Simulation summary

## reduced-density amorphous InGaZnO4 (ρ = 4.75 g cm⁻³), O atom (bonded to 1 Ga and 2 Zn at 1.81 to 1.91 Å), defect-free, melt-quenched sample 7
r2SCAN results
remark: such values missed their lab check; a learned potential made the glass
C_Q (e²qQ/h) of ¹⁷O: 5.59 MHz
quadrupolar asymmetry parameter ηQ: 0.27